DFT results

* non-polar orthorhombic (Pbcn) Hf0.75Zr0.25O2 with Ti on 6.25% of the cation sites, stress-free, one quasi-random Hf23Zr7Ti2O64 cell: r2SCAN (remark: not checked against measurements) energy relative to the polar Pca21 phase 11.1 meV per formula unit
* conversion of Ir(acac)(CO)₂ to IrH(acac)(PH₂)(CO)₂ by vapor-phase oxidative addition of PH₃, acac: acetylacetonate: transition-state theory with Eckart tunneling on PW6B95-D3(BJ)//ωB97X-D3(BJ) (remark: the same calculation in ωB97M-V missed its lab check on rates; may be far slower at low pressure) log10 of the rate constant in cm³ molecule⁻¹ s⁻¹ (100 °C, high-pressure limit) -26.4, log10 of the rate constant in cm³ molecule⁻¹ s⁻¹ (200 °C, high-pressure limit) -23.7, log10 of the rate constant in cm³ molecule⁻¹ s⁻¹ (300 °C, high-pressure limit) -21.8, log10 of the rate constant in cm³ molecule⁻¹ s⁻¹ (400 °C, high-pressure limit) -20.5
* alpha-quartz GeO2 [P3121], Mg on Ge's site, net spin 1 μB at charge +1 and 0 μB at charge 0: HISS (remark: it has rearranged away from the named sites; the same atoms are lower as another defect; such values missed their lab check) emission width at 0 K (electron capture at charge +1) 0.62 eV, emission width at 0 K (hole capture at charge 0) 0.59 eV
* the reaction N2O* → NO* + N* on Ru(0001) precovered with 0.6 cymene per nm², 1.59 nm² cell, cymene: p-cymene: r²SCAN+rVV10//rev-vdW-DF2 (remark: the same calculation in rev-vdW-DF2 missed its lab check on clean surfaces' barriers; any barrier to entering the layer is left out) energy of the transition state relative to the gas-phase reactant -1.42 eV
* vacant oxygen site near the boundary between amorphous SiO₂ and the (2̄01) face of β-phase Ga₂O₃, d = 3.0 Å from interface 1 into a-SiO₂, local coordination 2 × Si: HSE06 (remark: one site in one model) net spin moment (charge state +1) 1 μB, shortest distance across the vacancy, Si-Si (charge state +1) 2.90 Å, largest Hirshfeld spin of one atom, on Si (charge state +1) 0.39 μB
* Re-doped InGaZnO₄ (R3m, 11.1% of Zn sites substituted, 1.4×10²¹ cm⁻³), crystal with Ga and Zn in different layers, neutral dopants repeated periodically, lattice constants of the undoped crystal (r2SCAN), site symmetry 1, SOC excluded: r2SCAN (remark: the same calculation in HSE06 missed its lab check; another form is close in energy, and other methods may prefer it) optical effective mass along c (undoped host with as many electrons in rigid bands) 0.519 m_e, optical effective mass perpendicular to c (undoped host with as many electrons in rigid bands) 0.444 m_e
* Ge(100)-2×1 surface saturated with H–Ge–Ge–SH dimers, all oriented the same way within a row, F atom (in F5W; bonded to W; F-W 1.89 Å) of the adsorbed product of the step S-H* + WF6 → S-WF5* + HF, θ = 0.78 nm⁻²: PBEsol ΔSCF on r²SCAN+rVV10 geometries (remark: its lab check passed, but had no case like this; the product may have lower forms; less sure, as electrons probably drifted into a level that the hole pulls down) core-level F 1s binding energy (from the vacuum level of the adsorbate-free surface, calibrated to one measured line) 689.41 eV
* the reaction Al(CH3)2Cl* → Al(CH3)Cl* + CH3* on Al-terminated D023-ZrAl3(110): harmonic transition-state theory on RPBE//rev-vdW-DF2 (remark: no saddle, as the path falls straight to the products) log10 of the forward rate constant in s⁻¹ (200 °C) 13.0, log10 of the forward rate constant in s⁻¹ (300 °C) 13.1, log10 of the forward rate constant in s⁻¹ (400 °C) 13.1, log10 of the backward rate constant in s⁻¹ (300 °C, per site at unit coverages) 10.2, log10 of the reaction probability per collision from the gas (300 °C) -0.3
* fluorinated α-Al₂O₃(11̄02) slab with 8.2 terminal plus 8.2 bridging F/nm², surface F atom (bonded to 2 Al; 0.1 Å below the adsorbate-free surface's top heavy atom) beside reacted HfCl4 (split into Cl3Hf (on F) and Cl (on Al)), θ = 0.82 nm⁻²: r²SCAN ΔSCF on r²SCAN+rVV10 geometries (remark: its lab check passed, but had no case like this; the surface is metastable, as it has a lower form; other products may be lower) core-level F 1s binding energy (from the vacuum level of the adsorbate-free surface, calibrated to one measured line) 696.67 eV
* amorphous phase of In-Ga-Zn-O with 1:3:2 cation stoichiometry, O atom (bonded to 2 Ga and 1 Zn; 2.48 Å from the defect) at an O vacancy holding one H (charge -1; as H on metal; the missing O was bonded to 2 Ga and 1 Zn; nearest metals Ga at 1.5 Å, Ga at 1.7 Å, Zn at 2.3 Å, Ga at 3.2 Å and Ga at 3.3 Å): r2SCAN (remark: not checked against measurements; a learned potential made the glass; metals trap two of the electrons, and in HSE06 such forms are almost never as stable as charge +1; without the cell's charged background, about 0.2 eV higher per unit of positive charge; with the core hole its sign may differ) initial-state O 1s binding-energy shift (relative to its element's mean in the defect-free film) 0.18 eV, initial-state O 1s binding-energy shift (relative to the same atom without the defect) -0.27 eV
* first transition state in the aqueous oxidation of the Si-Ge bond of SiH(GeH3)(OH)-GeH3 (a cluster model of SiGe) by peracetic acid with HF, 3 further explicit waters, etchant at 1 mol/L, its parts already together, multistep oxidation; at this point: Si-O forms and H transfer: B3LYP-D4/C-PCM Si-Ge distance (bond to the leaving group) 2.401 Å, magnitude of the imaginary frequency 122 cm-1, Si-O distance (forming bond) 2.162 Å, angle between the forming bond and the bond to the leaving group 82 degrees
* α-cristobalite SiO₂(101) at a coverage of 4.9 OCH₃ nm⁻², band of the Si-O stretch of O bonded to C and Si (mixed with the O-C stretch of CH3 bonded to O; motion of the slab's own bonds; 8 modes per cell), 1.6 nm² surface cell: r²SCAN+rVV10 (remark: such values missed their lab check in r2SCAN+rVV10; less sure, as it couples to atoms that were held) harmonic wavenumber (intensity-weighted mean) 834 cm-1, harmonic wavenumber with D in place of H 798 cm-1
* β-N₄Si₃, Re-for-Si substitution (Re_Si), charge +2, spin 1/2, about Cs symmetry, nucleus: Si with 4 N at 1.71 to 1.77 Å, 3.05 Å from the atom with the most spin: PBEsol on HSE06 geometries net spin on the atom (in its Voronoi cell) 0.013 electrons
* amorphous oxide of In and Zn in the atomic ratio 1:5, O atom (neighbours Zn at 2.00 Å (which has 5 O), Zn at 2.02 Å (5 O), Zn at 2.06 Å (4 O), Zn at 2.17 Å (5 O), In at 2.17 Å (6 O)), quenched structure 3, no defects, broadening of 1 eV, energy axis shifted so the ZnO peak matches experiment: LAK with a full core hole on r²SCAN geometries (remark: not checked against measurements; a learned potential made the glass) peak cross-section of the O K-edge absorption (1st of 2 peaks) 0.77 Mb, peak cross-section of the O K-edge absorption (2nd of 2 peaks) 0.99 Mb
* wurtzite Zn₀.₆₇Mg₀.₃₃O(0001) sandwiched between short-circuited Ru(0001) electrodes, 8 cation planes thick, ordered alloy with zigzag chains of the rarer cation, hcp Ru strained to fit the film, abrupt single-domain model, at the interface that the polarization points toward: r²SCAN+rVV10 (remark: not checked against measurements) distance from the film's outermost cations to the electrode's first plane 2.52 Å, buckling of the electrode's first plane 0.10 Å, Bader charge of the nearer half of the electrode -1.89 e/nm², mean Bader charge of the film's outermost O -1.40 e, greatest height of the film's O beyond its outermost cations -0.68 Å
* gas-phase ligand exchange SiCl(CH3)3 + SiCl(CH3)3 → SiCl2(CH3)2 + Si(CH3)4: ωB97X-D3(BJ) reaction entropy at 298 K and 1 bar -10.4 J/(mol K), zero-point contribution to the reaction enthalpy -0.2 kJ/mol
* O-site N near the a-HfO₂/a-In₃GaZn₂O₈ interface, at a depth of 0.5 Å in amorphous In₃GaZn₂O₈ from interface 1, with 1 Ga, 1 Hf and 1 Zn nearest neighbors: HSE06 (remark: one site in one model; includes a wider rearrangement of the stack; not converged with the cell's size; its depth differs with its charge; this method missed its lab check) effective correlation energy U (charge +4) -0.55 eV, effective correlation energy U (charge +3) 0.18 eV
* clean Mo(110), band of the antisymmetric Mo-C stretch of CH2 bonded to three Mo (one mode per cell) at the reacting site after the step Me* → CH2* + H* (earlier: Me is adsorbed alone), 1.1 nm² surface cell: PBEsol (remark: such values missed their lab check in r2SCAN+rVV10; the product may have lower forms) harmonic wavenumber 386 cm-1
* amorphous oxide of In and Ga in the atomic ratio 1:5, O atom (bonded to 3 Ga at 1.85 to 1.89 Å) (the lower in coupling of 2 such), quenched, defect-free, sample ID 4: LAK on r²SCAN geometries (remark: such values missed their lab check; a learned potential made the glass) quadrupole coupling C_Q of ¹⁷O 4.83 MHz
* rhombohedral AlLaO₃, Mg-for-Al substitution next to a N-for-O substitution (Mg_Al–N_O), charge +4, C1 symmetry, local vibrational mode: the 3rd highest of 4 found about its light atoms, mostly of atoms other than the defect's N and Mg: PBEsol at r²SCAN's lattice (remark: its lab check passed, but had no case like this) harmonic wavenumber 794 cm-1
* 3C-SiC [F-43m], Fe on Si's site, net spin 2 μB at charge +2 and 1 μB at charge +1: HSE06 (remark: the spin is unsure; such barriers missed their lab check, and real ones can be far lower) classical capture barrier from the configuration-coordinate curves (hole capture at charge +1) 0.00 eV, Marcus capture barrier (hole capture at charge +1) 0.00 eV
* amorphous oxide of In and Ga in the atomic ratio 1:1, O atom (bonded to 2 In and 1 Ga; 2.74 Å from the defect) at an O vacancy holding one H (charge -1; as H on metal; the missing O was bonded to 4 In; nearest metals In at 2.0 Å, In at 2.1 Å, In at 2.3 Å, In at 2.4 Å and In at 3.8 Å): HSE06 on r²SCAN geometries (remark: such values missed their lab check; a learned potential made the glass; it may ionize in a larger cell; metals trap two of the electrons, and in HSE06 such forms are almost never as stable as charge +1) quadrupole coupling C_Q of ¹⁷O 5.94 MHz
* Au_Ru in a-Ru₄₆W₂₈N₂₆, site-averaged: PBEsol on r²SCAN geometries (remark: not checked against measurements; a learned potential made the glass; only 2 sites gave a value) substitution energy (against bulk Au and bulk Ru) 0.64 eV
* rhodium (111) surface, bare before adsorption, with 16.1 × 10¹⁴ Br atoms/cm² adsorbed, removal of one surface atom as RhBr3(g), 0.75 nm² supercell: RPBE//r²SCAN+rVV10 (remark: not checked against measurements; a rebuilt layer, which a real surface needn't reach; an upper bound; r2SCAN+rVV10's magnetism here may be an artefact) removal energy (at the easiest site found, with any ligands taken from the surface) 0.74 eV